Simulation summary

rVV10 gives zinc substituting for aluminum (Zn_{Al}) (next to 4 Rh and 4 Ru) in tetragonal Ru3RhAl4 (P4/mmm, No. 123) (1 of 16 replaced) a substitution energy of 1.5 eV. r2SCAN predicts that zirconium substituting for niobium (Zr_{Nb}) in cubic NbCoGe (F-43m, No. 216) (1 of 8 replaced) has a substitution energy of 0.1 eV. HSE06 predicts that iron substituting for iridium (Fe_{Ir}) in cubic V6IrNi (Pm-3, No. 200) (1 of 4 replaced) has a substitution energy of 2.9 eV. PET-MAD-S 1.6 (machine-learned potential) gives sulfur substituting for phosphorus (S_{P}) (site 2 of 5) in monoclinic B6P5As (Cm, No. 8) (1 of 10 replaced) a substitution energy of 0.6 eV. HSE06 predicts that Ag substituting for Au in Nb3Au2 (I4/mmm) (1 in 10) has a substitution energy of 0.7 eV. r2SCAN predicts that gallium substituting for germanium (Ga_{Ge}) in stannite-type Cu2ZnGeS4 (1 of 5 replaced) has a substitution energy of -0.9 eV. SevenNet-l3i5 (machine-learned potential) gives vanadium substituting for tin in β-NaFeO2-type MgSnN2 (1 of 8 replaced) a substitution energy of -2.2 eV. PBEsol gives selenium substituting for antimony (Se_{Sb}) (site 4 of 4) in rhombohedral InGa5Sb6 (R3, No. 146) (1 of 24 replaced) (remark: doubtful) a substitution energy of 0.0 eV. SG4 gives cadmium substituting for magnesium (Cd_{Mg}) in tetragonal CaMg4Pd2 (P4_2/mnm, No. 136) (1 of 16 replaced) (remark: doubtful: it includes the strain energy of another functional's geometry) a substitution energy of -0.1 eV. r2SCAN+SOC predicts that scandium substituting for zirconium (Sc_{Zr}) (site 2 of 2) in rhombohedral ZrMoN2 (R-3, No. 148) (1 of 12 replaced) has a substitution energy of -0.3 eV. PET-OMat-S (machine-learned potential) predicts that nickel substituting for aluminum (Ni_{Al}) (next to 8 Al and 4 Ti) in tetragonal TiAl2 (I4_1/amd, No. 141) (1 of 16 replaced) has a substitution energy of 0.0 eV. r2SCAN predicts that Zr substituting for Hf in HfMn2Ga5 (C2/m) (1 in 4) has a substitution energy of -0.5 eV. r2SCAN+rVV10 gives zirconium substituting for scandium (Zr_{Sc}) in tetragonal Sc2MoGa5 (I4mm, No. 107) (1 of 8 replaced) (remark: doubtful: it includes the strain energy of another functional's geometry) a substitution energy of 0.2 eV. r2SCAN predicts that carbon substituting for nitrogen (C_{N}) (next to 4 Hf and 2 Zr) in tetragonal ordered Hf0.5Zr0.25Ti0.25N (P4/mmm, No. 123) (1 of 16 replaced) has a substitution energy of 1.4 eV. PBEsol predicts that nickel substituting for zinc (Ni_{Zn}) in hexagonal SrPtZn (P-6m2, No. 187) (1 of 8 replaced) (remark: doubtful) has a substitution energy of 0.8 eV. vdW-DF-C09 predicts that tantalum substituting for scandium (Ta_{Sc}) in delafossite ScCuO2 (R-3m, No. 166) (1 of 7 replaced) (remark: doubtful: it includes the strain energy of another functional's geometry) has a substitution energy of 4.7 eV. optB88-vdW gives palladium substituting for germanium (Pd_{Ge}) in LT-TiPtGe (1 of 8 replaced) a substitution energy of 2.2 eV. optB88-vdW predicts that zinc substituting for copper (Zn_{Cu}) in orthorhombic CuInSSe (I2_12_12_1, No. 24) (1 of 8 replaced) (remark: doubtful: it includes the strain energy of another functional's geometry) has a substitution energy of -0.2 eV. HSE06 gives nitrogen substituting for oxygen (N_{O}) (4-fold site) in monoclinic Rb2Li2ThO4 (C2/m, No. 12) (1 of 16 replaced) (remark: doubtful: it includes the strain energy of another functional's geometry) a substitution energy of 5.4 eV. optB86b-vdW predicts that antimony substituting for tellurium (Sb_{Te}) (site 1 of 5) in monoclinic Cd4Zn2STe5 (Cm, No. 8) (1 of 15 replaced) (remark: doubtful: it includes the strain energy of another functional's geometry) has a substitution energy of 1.5 eV. PET-OMat-S (machine-learned potential) gives chlorine substituting for selenium (Cl_{Se}) (4-fold site) in orthorhombic Sr2SnSe4 (Ama2, No. 40) (1 of 16 replaced) a substitution energy of -0.9 eV. r2SCAN gives nickel substituting for iron (Ni_{Fe}) in cubic Ta2CrFe (Fm-3m, No. 225) (1 of 8 replaced) (remark: doubtful) a substitution energy of 0.0 eV. HSE06 gives aluminum substituting for platinum (Al_{Pt}) (next to 6 Se) in a sheet of ordered PtS0.5Se1.5 (1 of 12 replaced) (remark: doubtful: it includes the strain energy of another functional's geometry) a substitution energy of -0.2 eV. BEEF-vdW predicts that zinc substituting for gallium (Zn_{Ga}) in tetragonal TiCoPdGa (I-4m2, No. 119) (1 of 8 replaced) (remark: doubtful: it includes the strain energy of another functional's geometry) has a substitution energy of 0.3 eV.